Simulation summary

r²SCAN predicts that Ba1 In1 Pt1 Sn2 (space group #44) (-0.8% biaxial strain parallel to (001)) (remark: without LO-TO splitting) has a maximum zone-center phonon frequency (no LO-TO splitting) of 173 cm^-1.

HSE predicts that LaPtIn3 (space group I4mm) (+2% biaxial strain in the (001) plane) (remark: without LO-TO splitting) has a maximum zone-center phonon frequency (no LO-TO splitting) of 192 cm^-1.

GGA-PBEsol gives Bi2 Sn2 Te5 (space group #8) (remark: without LO-TO splitting) a maximum zone-center phonon frequency (no LO-TO splitting) of 121 cm^-1.

GGA-PBEsol gives kesterite-type Cu₂ZnGeTe₄ (remark: without LO-TO splitting) a maximum zone-center phonon frequency (no LO-TO splitting) of 211 cm^-1.

r²SCAN gives Ag1 As1 O4 Zn1 (space group #82) (-0.75% biaxial strain parallel to (001)) (remark: without LO-TO splitting) a maximum zone-center phonon frequency (no LO-TO splitting) of 833 cm^-1.

r²SCAN predicts that Cu1 Hf1 Si2 (space group #129) ((001)-plane biaxial strain: +2.4%, cell clamped out of plane) (remark: without LO-TO splitting) has a maximum zone-center phonon frequency (no LO-TO splitting) of 333 cm^-1.

Experiment gives BeO (P63mc) a highest zone-centre phonon of 1097 cm⁻¹ (bromellite, Raman). DFT-LDA gives wurtzite BeO (space group P63mc) (remark: without LO-TO splitting) a maximum zone-center phonon frequency (no LO-TO splitting) of 895 cm^-1.

GGA-PBEsol gives ordered Ga₀.₇₅Al₀.₂₅As (space group #156) (remark: without LO-TO splitting) a maximum zone-center phonon frequency (no LO-TO splitting) of 364 cm^-1.

DFT-LDA predicts that Al1 Mg1 Sr1 Zn1 (space group #216) (1.5 GPa) (remark: without LO-TO splitting) has a maximum zone-center phonon frequency (no LO-TO splitting) of 238 cm^-1.

PET-OMat-S (machine-learned potential) predicts that Ag1 I4 Rb3 (space group #65) (remark: without LO-TO splitting) has a maximum zone-center phonon frequency (no LO-TO splitting) of 159 cm^-1.

CAM-B3LYP gives Ag1 Ba1 S2 Se1 Y1 (space group #63) (remark: without LO-TO splitting) a maximum zone-center phonon frequency (no LO-TO splitting) of 281 cm^-1.

r²SCAN predicts that ordered Si₁.₅Sn₀.₅O₃ (space group #166) (remark: without LO-TO splitting) has a maximum zone-center phonon frequency (no LO-TO splitting) of 834 cm^-1.

r²SCAN+D3(BJ) predicts that As1 Ca1 Cd1 H1 (space group #186) (remark: without LO-TO splitting) has a maximum zone-center phonon frequency (no LO-TO splitting) of 1382 cm^-1.

HISS predicts that As4 Ga2 Si1 Zn1 (space group #121) (remark: without LO-TO splitting) has a maximum zone-center phonon frequency (no LO-TO splitting) of 410 cm^-1.

PET-OMat-S (machine-learned potential) predicts that Pt1 Ru1 W1 (space group #129) (remark: without LO-TO splitting) has a maximum zone-center phonon frequency (no LO-TO splitting) of 250 cm^-1.

r²SCAN predicts that Co1 Ir3 Nb2 (space group #166) (remark: doubtful; without LO-TO splitting) has a maximum zone-center phonon frequency (no LO-TO splitting) of 339 cm^-1.